Calculated properties

When Al2AgAsSe2 (I-4m2) is calculated with PBEsol (remark: doubtful), the ⟨ε_∞⟩ is 8.088 and the directionally averaged long-wavelength refractive index is 2.844.
When Ga2AgLiSe3Te (P1) is calculated with PBEsol (remark: doubtful), the ⟨ε_∞⟩ is 8.128 and the directionally averaged long-wavelength refractive index is 2.851.
When calcium magnesium cadmium oxide (CaMg2CdO4) (Cmmm) is calculated with SG4, the ⟨ε_∞⟩ is 4.103 and the directionally averaged long-wavelength refractive index is 2.026.
We ran r²SCAN+D3(BJ)-ATM on thortveitite-type Sc2Ge2O7 (C2/m) (-3% (100) biaxial strain) and found that its ⟨ε_∞⟩ is 3.607 and its directionally averaged long-wavelength refractive index is 1.899. In the lab, unstrained Sc2Ge2O7 (C2/m) shows a refractive index of 1.847.
We ran SOGGA11 on ordered Mg0.5Zn0.5Cl2 (I-4) and found that its ⟨ε_∞⟩ is 2.414, its directionally averaged long-wavelength refractive index is 1.554 and its extraordinary minus ordinary refractive index is 0.011.
When potassium aluminum sulfide (KAlS2) (C2) is calculated with PBEsol, the ⟨ε_∞⟩ is 3.181 and the directionally averaged long-wavelength refractive index is 1.784.
We ran r²SCAN on GaSr3PO3 (P6_3/mmc) (remark: doubtful) and found that its ⟨ε_∞⟩ is 5.078 and its directionally averaged long-wavelength refractive index is 2.253.
When Li2AlGaSe4 (I-4) is calculated with SOGGA11, the ⟨ε_∞⟩ is 4.937, the directionally averaged long-wavelength refractive index is 2.222 and the extraordinary minus ordinary refractive index is 0.060.
We ran PBEsol on Lu3ScN2O3 (Cm) and found that its ⟨ε_∞⟩ is 5.666 and its directionally averaged long-wavelength refractive index is 2.380.
When LuCdNO (Pmma) (at the lattice parameters of MgLuNO) is calculated with r²SCAN (remark: doubtful), the ⟨ε_∞⟩ is 5.496 and the directionally averaged long-wavelength refractive index is 2.344.
We ran r²SCAN on magnesium vanadium sulfide (MgV2S6) (C2/m) ((001) in-plane biaxial strain of +3%, no out-of-plane cell relaxation) (remark: doubtful) and found that its ⟨ε_∞⟩ is 8.676 and its directionally averaged long-wavelength refractive index is 2.946.
We ran PBEsol+D3(BJ) on NaKGe2H6 (Pm) and found that its ⟨ε_∞⟩ is 4.105 and its directionally averaged long-wavelength refractive index is 2.026.
We ran PBEsol on ordered AlP0.6As0.4 (Imm2) (remark: doubtful) and found that its ⟨ε_∞⟩ is 8.780, its orientation-averaged phonon thermal conductivity at room temperature is 32.87 W/m·K, its isotropic average of the lattice thermal conductivity tensor at room temperature in the absence of isotopic disorder is 32.87 W/m·K and its directionally averaged long-wavelength refractive index is 2.963.
When Ba2NiPdO6 (P3m1) is calculated with r²SCAN (remark: doubtful), the ⟨ε_∞⟩ is 5.447 and the directionally averaged long-wavelength refractive index is 2.334.
We ran EV93 on In2CaB2O7 (R32) (at 2 GPa) and found that its ⟨ε_∞⟩ is 2.740, its directionally averaged long-wavelength refractive index is 1.655 and its extraordinary minus ordinary refractive index is -0.031.
We ran PBEsol on Pb4ZnS3Se2 (I4mm) (remark: doubtful) and found that its ⟨ε_∞⟩ is 17.33 and its directionally averaged long-wavelength refractive index is 4.163.
When ordered Al0.5In0.5N (P-4m2) is calculated with SOGGA11 (remark: doubtful), the ⟨ε_∞⟩ is 6.103 and the directionally averaged long-wavelength refractive index is 2.470.
When Y2TeSeF2 (C2/m) is calculated with r²SCAN+D3(BJ)-ATM (remark: doubtful), the ⟨ε_∞⟩ is 5.813 and the directionally averaged long-wavelength refractive index is 2.411.
When barium platinum hydride (Ba2PtH4) (I4/mmm) is calculated with r²SCAN (remark: doubtful: two programs disagree under PBEsol), the ⟨ε_∞⟩ is 6.097, the directionally averaged long-wavelength refractive index is 2.469 and the extraordinary minus ordinary refractive index is -0.241.
When strontium zirconium oxide (SrZrO3) (R-3c) is calculated with LDA, the ⟨ε_∞⟩ is 4.662, the directionally averaged long-wavelength refractive index is 2.159 and the extraordinary minus ordinary refractive index is -0.030.
We ran PBEsol on silver magnesium copper selenide (AgMgCuSe2) (P2/c) (remark: doubtful) and found that its ⟨ε_∞⟩ is 8.621 and its directionally averaged long-wavelength refractive index is 2.936.
When bismuth niobium oxide (BiNbO4) (C2/c) is calculated with PBEsol, the ⟨ε_∞⟩ is 6.907 and the directionally averaged long-wavelength refractive index is 2.628.
We ran PBEsol on Zn3CaSeTe3 (R3m) (remark: doubtful) and found that its ⟨ε_∞⟩ is 7.512 and its directionally averaged long-wavelength refractive index is 2.741.
When AlYSi2O7 (C2) is calculated with SG4, the ⟨ε_∞⟩ is 3.282 and the directionally averaged long-wavelength refractive index is 1.812.